Computed values

Crystal & Symmetry & System & Method & Remark & Result \\
\hline
(001) face of fluorinated anatase TiO$_2$ (terminal F: 4.7 per nm²) after 0.8 O per nm² were each replaced by 2 F atoms & - & surface unit cell of 1.28 nm² & rev-vdW-DF2//r²SCAN+rVV10 & a rebuilt layer, which a real surface needn't reach & vacuum-level shift ΔE$_{vac}$ from the unmodified surface, with the slab-interior potential as reference 0.07 eV \\
amorphous CaMgSi$_2$O$_6$ with one added Mo atom & - & charge state q = +2, electron chemical potential at midgap, average over the cells' most stable sites & r²SCAN+rVV10 on r²SCAN geometries & not checked against measurements; a learned potential made the glass & solution energy relative to bulk Mo 1.86 eV; solution energy relative to an isolated Mo atom -4.13 eV \\
α-cristobalite SiO$_2$(101) surface with 4.9 single silanol groups per nm² & - & band of the antisymmetric deformation of CH3 bonded to C (4 modes per cell) at the reacting site after the step O-H* + Ru(EtCp)(dmpd) → O-Ru(dmpd)* + EtCpH (dmpd = 2,4-dimethylpentadienyl), 1.6 nm² supercell & r²SCAN+rVV10 & such values missed their lab check in r2SCAN+rVV10; the product may have lower forms & intensity-weighted band center in the harmonic approximation 1470 1/cm; harmonic wavenumber after deuteration (H → D) 1058 1/cm \\
RhF$_6$ adsorbed on Si-terminated RhSi(011) (MnP type, axes b < a < c) carrying 12.6 preadsorbed Si per nm² & - & 1.58 nm² surface supercell & RPBE//rev-vdW-DF2 & the same calculation in rev-vdW-DF2 missed its lab check on clean surfaces; the surface itself rearranges; the layer rearranges into a higher form than its reference, and a lower one may exist; an adsorbed state may be short-lived; it may split as it lands; the search may have missed a lower arrangement of the layer & ΔE$_{ads}$ (negative for stable adsorption) -6.51 eV \\
C & Fd-3m & Ge on C's site next to interstitial H, net spin 1 μB at charge 0 and 0 μB at charge -1, in a metastable form at charge 0 & r2SCAN meta-GGA & the pair isn't bound at some charges; such energies were too low in their lab check & vertical photoluminescence energy for electron capture at charge 0 0.89 eV; vertical electron photoionization energy of the defect in charge state -1 1.15 eV; vertical transition energy for radiative hole capture, initial charge state -1 3.21 eV; E$_{opt}$ (vertical), hole photoionization to the valence band from charge 0 3.47 eV \\
InGaZnO$_4$ & #10 & tungsten-oxygen pair ($\mathrm{W_{In}}$–$\mathrm{O_{i}}$), cation-ordered structure, In site coordinated by 6 O, average distance 2.19 Å, total magnetic moment 1 μB for q = +2 and 0 μB for q = +1, metastable configuration for q = +2 & HSE06 hybrid DFT & one charge is never the lowest (negative U); such values missed their lab check & ħω_eff, charge state q = +2, along the +2/+1 configuration coordinate 17 meV; relaxation energy in charge state +1, from the equilibrium geometry of charge state +2 1.71 eV; Huang-Rhys parameter for charge state +1, from the relaxed geometry of charge state +2 67; ħω_eff, charge state q = +1, along the +2/+1 configuration coordinate 23 meV; spectral width of the emission at T = 0 K (e⁻ capture, initial q = +2) 0.49 eV \\
non-crystalline In–Ga–Zn oxide with [In]:[Ga]:[Zn] = 5:1:3 & - & H atom (neighbours Zn at 1.62 Å (which has 3 O), Zn at 1.72 Å (3 O); nearest O at 2.51 and 2.53 Å) at an O vacancy holding one H (charge -1; as H on metal; the missing O was bonded to 2 In and 2 Zn; nearest metals In at 1.7 Å, In at 2.0 Å, Zn at 2.3 Å, Zn at 2.9 Å and Ga at 3.6 Å) & HSE06 on r²SCAN geometries & such values missed their lab check, which had only other elements; a learned potential made the glass; it may ionize in a larger cell; metals trap two of the electrons, and in HSE06 such forms are almost never as stable as charge +1 & NQCC C_Q for ²H 0.059 MHz; η$_Q$ 0.54 \\
dissociation of adsorbed cyclo[CH(SiI$_3$)CHCHCHCH] into adsorbed Cp and SiI$_3$ on the Si-terminated HfSi(210) surface (lattice parameters b < c < a) & - & - & r²SCAN+rVV10//rev-vdW-DF2 & the same calculation in rev-vdW-DF2 missed its lab check; it probably has a faster way to split; further bonds break past the saddle & E$_{TS}$ − E$_{IS}$, with the adsorbed reactant as initial state 0.59 eV; E$_{TS}$ relative to the gas-phase reactant -2.04 eV \\
hydroxylated m-HfO$_2$(-111) with terminal and bridging OH coverages of 2.3 and 2.3 nm⁻² & - & C atom (in C12H30N4W; bonded to 3 H and N; C-N 1.47 Å; one of 3 alike) of reacted W(NtBu)2(NMe2)2 (turned into C12H31N4OW (with OH from the slab, on Hf and O)), surface concentration Γ = 0.57 nm⁻² & r²SCAN ΔSCF on r²SCAN+rVV10 geometries & not checked against measurements; other products may be lower & core-level C 1s binding-energy shift relative to C bonded to 3 H and N in gaseous W(NtBu)2(NMe2)2 -0.71 eV; initial-state part of the C 1s shift (relative to C bonded to 3 H and N in gaseous W(NtBu)2(NMe2)2) 0.43 eV; final-state (screening) part of the C 1s shift (relative to C bonded to 3 H and N in gaseous W(NtBu)2(NMe2)2) -1.14 eV \\
non-crystalline In–Ga–Zn oxide with [In]:[Ga]:[Zn] = 5:1:6 & - & O atom (bonded to 2 In and 1 Zn; 2.87 Å from the defect) at an O vacancy holding one H (charge +1; as H on metal; the missing O was bonded to 2 In and 1 Ga; nearest metals Ga at 1.8 Å, In at 2.5 Å, In at 2.5 Å, Zn at 3.2 Å and In at 3.6 Å) & LAK on r²SCAN geometries & such values missed their lab check; a learned potential made the glass & C_Q (e²qQ/h) of ¹⁷O 4.36 MHz \\
TiB$_2$ & #191 & substitutional beryllium impurity at the titanium site ($\mathrm{Be_{Ti}}$) & r2SCAN meta-GGA & not checked against measurements; may not be converged with the cell's size & defect formation energy of dissolved Be, chemical potentials fixed by bulk Be and bulk Ti 4.40 eV \\
the intermediate in the aqueous cleavage of the Si-N bond of Si(OSiH3)3-NHSiH3 (a cluster model of silicon oxynitride) by HF with H3PO4 & - & 3 further explicit waters, etchant at 1 mol/L, its parts already together, associative path; at this point: adduct & B3LYP-D4/C-PCM & - & distance between the central Si and the leaving N 1.962 angstrom; new-bond length d(Si–F) 1.738 angstrom; new bond–leaving group bond angle 178 deg \\
the reaction SiH* → H* + Si* on Si-terminated Mo3Si(110) precovered with 14.8 Si per nm² & - & 1.35 nm² cell & rev-vdW-DF2 & this method missed its lab check on clean surfaces' barriers; the layer has a lower arrangement that the search missed & E$_{TS}$(covered) − E$_{TS}$(clean), both relative to the gas phase 1.11 eV \\
P21/c HfO$_2$ co-doped with 6.25% Sc on the cation sublattice and 3.12% H on the anion sublattice & - & unstressed, disorder represented by a single Hf$_{30}$Sc$_2$O$_{62}$H$_2$ quasirandom cell & r²SCAN+rVV10 & - & monoclinic angle 99.5 deg; cell volume normalised by the number of cation sites 34.20 Å^3 \\
Ge-for-Rh substitution at the Σ5 (310)[001] symmetric tilt grain boundary in RhAl of CsCl type & - & 1 solute atom per 0.84 nm² & RPBE & not checked against measurements & minimum segregation energy over all sites, relative to a substitutional site in bulk RhAl (negative if bound) -1.93 eV \\
RuO2 & P42/mnm & C migration by the interstitial mechanism, at the highest saddle for diffusion along [001], C next to 2 O & r2SCAN meta-GGA & run without spin, though r2SCAN would give the crystal moments & QTAIM atomic charge q(C) 1.56 e; Bader atomic volume of carbon 3.8 Å^3 \\
surface reaction MoOCl$_3$_ads → MoOCl$_2$_ads + Cl_ads on Mo(110) with 10.7 × 10¹⁴ cm⁻² of preadsorbed Si & - & 1.12 nm² surface supercell & rev-vdW-DF2 & this method missed its lab check on clean surfaces' barriers & E$_{TS}$ relative to the gas-phase reactant -2.14 eV; E$_{TS}$(covered) − E$_{TS}$(clean), both relative to the gas phase 3.02 eV \\
amorphous In2O3 & - & O atom (bonded to 4 In; 3.25 Å from the defect) at an O vacancy holding two H (charge +2; as one H on metal and a hydroxyl; the missing O was bonded to 3 In; nearest metals In at 2.2 Å, In at 2.3 Å, In at 2.4 Å, In at 3.2 Å and In at 3.2 Å) & LAK on r²SCAN geometries & such values missed their lab check; a learned potential made the glass & C_Q (e²qQ/h) of ¹⁷O -2.77 MHz \\
β-Si$_3$N$_4$(0001) with 6.0 × 10¹⁴ F/cm² and 6.0 × 10¹⁴ NH/cm² & - & etch step (*N)2(*NH)SiF + HF(g) + NH3(g) → (*N)(*NH)SiF2 + *NH + NH3(g) (HF breaking the Si-N back bond (to *N), with NH3 as the proton's relay), 1.50 nm² supercell & rev-vdW-DF2//r²SCAN+rVV10 & r2SCAN+rVV10 missed its lab check on barriers & E(TS) − E(adsorbed reactants) 1.18 eV; E(TS) − E(separated reactants) 0.02 eV \\
monoclinic ZrO$_2$ & #14 & substitutional rhodium impurity at the zirconium site ($\mathrm{Rh_{Zr}}$), charge 0, spin 1/2, about C1 symmetry, nucleus: Zr with 7 O at 2.06 to 2.28 Å, 3.41 Å from the atom with the most spin & DD-PBE0 on HSE06 geometries & hardly checked against measurements for such a metal; the isotropic part lacks core polarization & anisotropic component (A∥ − A$_{iso}$)/2 of the ⁹¹Zr hyperfine tensor -0.86 MHz \\
Ni & #225 & isolated 0.52 nm thick (100) slab, 3-layer slab at 300 K, current in the [011] direction & r²SCAN on rescaled PBEsol geometries & not checked against measurements & width-normalised Sharvin conductance G$_{Sh}$/W 11.6 G₀/nm; conductance per unit cross-section in the ballistic limit 1.72 ×10¹⁵ S/m²; per-area ballistic conductance ratio (G/A)/(G/A)_bulk 1.01; CRTA conductivity divided by the bulk value at identical τ 0.967; percentage of ballistic conductance carried by majority-spin electrons 34 % \\
GaAs & #216 & periodically ordered alloy containing 1 Sn_Ga per 8 Ga lattice sites, cell formula Ga$_7$SnAs$_8$, SG F-43m, charge 0, tensile axis [111], other σ$_{ij}$ = 0 & r2SCAN meta-GGA & - & stored elastic energy at 15% elongation 132.3 meV/atom; stored elastic energy at 16.4% elongation 154.6 meV/atom; stored elastic energy at 17.5% elongation 171.0 meV/atom; stored elastic energy at 18.1% elongation 180.5 meV/atom; stored elastic energy at 18.8% elongation 189.9 meV/atom; stored elastic energy at 20% elongation 207.3 meV/atom \\
Si & - & gold-gallium pair ($\mathrm{Au_{Si}}$–$\mathrm{Ga_{Si}}$), charge +1, spin 1/2, about Cs symmetry, nucleus: Ga with 3 Si at 2.39 to 2.40 Å and 1 Au at 2.64 Å, part of the defect, 4.08 Å from the atom with the most spin & DD-PBE0 on HSE06 geometries & - & ∫(ρ↑ − ρ↓) dV over the atom's Voronoi cell 0.015 electrons \\
CuO(cod)* → CuO* + cod* on the Cu(111) surface & - & cod: 1,5-cyclooctadiene & harmonic transition-state theory on rev-vdW-DF2 & this method missed its lab check on barriers; the saddle has no imaginary mode on a rigid slab & 200 °C forward rate constant, log10(k/s⁻¹) 1.6; 300 °C forward rate constant, log10(k/s⁻¹) 3.7; 400 °C forward rate constant, log10(k/s⁻¹) 5.1; log10 of the reverse reaction rate per site in s⁻¹ at unit coverages and 300 °C 12.2 \\
B substituting for Si at the (211) twin boundary in C11b WSi2 & - & substituting for Si 2.5 Å from the boundary plane, one solute atom per 0.85 nm² & r2SCAN meta-GGA & not checked against measurements & segregation energy from substitutional solution in the WSi$_2$ bulk (negative when the solute is bound) 0.11 eV \\
C diffusion along the Σ7 (0001) twist grain boundary in hcp Ru & - & - & r2SCAN meta-GGA & this method missed its lab check & energy penalty for substitutional occupancy by C relative to its most stable state there 1.94 eV; relative energy of interstitial C, referenced to the most stable C state there 0.00 eV \\
fluorinated MgO(111), 13.1/nm² bridging F, 1.1/nm² adsorbed HF & - & reaction HF(g) → HF(surface, split or whole), surface unit cell of 0.92 nm² & RPBE//r²SCAN+rVV10 & not checked against measurements & mean ΔE$_{rxn}$ from zero up to this coverage -0.02 eV \\
antiparallel bilayer of MgCl$_2$ on SnS$_2$ halfway between AbC AcB and AbC BaC stacking & - & stacking sequence read from the bottom up, capital letters denote anions, lattice-matched by strain & optB86b-vdW & not checked against measurements & stacking energy ΔE$_{stack}$ relative to the AbC AcB registry 11.74 meV per unit cell; vertical separation between the closest atomic planes of neighboring layers 3.199 angstrom; electrostatic potential difference (vacuum above minus vacuum below) 95.7 mV \\
θ-Al2O3 & C2/m & interstitial H, net spin 0 μB at charge +1 and 1 μB at charge 0 & r²SCAN + one-dimensional multiphonon theory with HSE06 coupling & one charge is never the lowest (negative U); from an extrapolated curve; other routes probably dominate; such values missed their lab check badly, and real capture can be far faster & σ$_n$(T = 300 K) for direct multiphonon capture of an electron at a defect of charge +1 1.7e-16 cm² \\
GaSb & F-43m & recoiling Sb atom, bonded to 4 Ga, 144-atom cell at 0 K, kicked about 3° off [110], 33° from pointing at a bonded neighbour, on a line that passes 0.2 Å from the Sb atom 4.3 Å ahead, one trajectory after a recoil of 15.7 eV & r2SCAN meta-GGA & not checked against measurements & maximum potential energy along the trajectory relative to the perfect crystal 12.93 eV \\
GaN & - & boron-calcium pair ($\mathrm{B_{Ga}}$–$\mathrm{Ca_{Ga}}$), charge 0, spin 1/2, about Cs symmetry, nucleus: Ga with 4 N at 1.88 to 1.96 Å, 1.96 Å from the atom with the most spin, mean of 2 alike & r²SCAN on HSE06 geometries & - & ⁶⁹Ga quadrupole coupling constant 18.0 MHz; ∫(ρ↑ − ρ↓) dV over the atom's Voronoi cell -0.006 electrons \\
paratellurite (TeO$_2$) & - & substitutional rhodium impurity at the tellurium site ($\mathrm{Rh_{Te}}$), chemical potentials referenced to the elemental phases & r²SCAN with HSE06 band edges & not checked against measurements & formation energy (E$_F$ = E$_g$/2) 2.21 eV; favoured charge state with the Fermi energy at the middle of the band gap -1 e \\